Ti3MoSi4C8 (No. 160) by DFT (PBEsol) → N(E) within ~0.4 eV of EF 0.235 states/eV per atom
intermetallic MnFePtCo (No. 44), -3.6% [100] uniaxial strain, lateral dimensions fixed by DFT (PBEsol) → N(E) within ~0.4 eV of EF 1.285 states/eV per atom, largest atomic spin magnetic moment 2.316 μB, E(ε) − E(0) 14.93 meV per atom, uniaxial stress (+ tensile, − compressive) -12.04 GPa
intermetallic Ru2Co11NiZn2 (No. 139), -1% (001) biaxial strain by DFT (PBEsol) → N(E) within ~0.4 eV of EF 1.543 states/eV per atom, degree of spin polarisation around EF -25.97 %, largest atomic spin magnetic moment 1.410 μB, E(ε) − E(0) 1.889 meV per atom, mean biaxial stress (tension positive) -2.757 GPa
intermetallic ScMn2Al5 (No. 139), +1.6% equibiaxial strain in (001), other strain components zero by r2SCAN meta-GGA → N(E) within ~0.4 eV of EF 0.393 states/eV per atom, largest atomic spin magnetic moment 3.260 μB, E(ε) − E(0) 4.717 meV per atom, mean biaxial stress (tension positive) 3.065 GPa
MgCu2GeTe4 (No. 25) by DFT (PBEsol) → N(E) within ~0.4 eV of EF 0.232 states/eV per atom, ΔE vs. I-42m order 20.64 meV per atom
AlBNAs (P3m1), on the lattice of AlBNP by optB86b-vdW → N(E) within ~0.4 eV of EF 0.203 states/eV per atom
Cr4InTe8 (F-43m), spins up-up-down-down by WC → N(E) within ~0.4 eV of EF 0.438 states/eV per atom, largest atomic spin magnetic moment 2.750 μB, total energy with respect to the solution started from parallel spins 71.53 meV per Cr atom
IrRh3Al12 (Imm2), +1.8% shear strain between [100] and [001] by BEEF-vdW → N(E) within ~0.4 eV of EF 0.225 states/eV per atom, E(ε) − E(0) 0.418 meV per atom, shear stress component 0.523 GPa
Ge3NbO8 (No. 65) by DFT-LDA → N(E) within ~0.4 eV of EF 0.142 states/eV per atom
intermetallic ZrCo2Al (No. 123), P4/mmm site ordering, fraction of unlike pairs = 33% by HSE06 hybrid DFT → N(E) within ~0.4 eV of EF 0.466 states/eV per atom
Ta16Cu2Au2AlGa3 (No. 97), at p = 3 GPa by r2SCAN meta-GGA → N(E) within ~0.4 eV of EF 0.602 states/eV per atom
Cr2BiTe6 (P-31m), spins alternating (0001) planes by DFT (PBEsol) → N(E) within ~0.4 eV of EF 0.436 states/eV per atom, largest atomic spin magnetic moment 2.816 μB, ΔE vs. ferromagnetic start -46.23 meV per Cr atom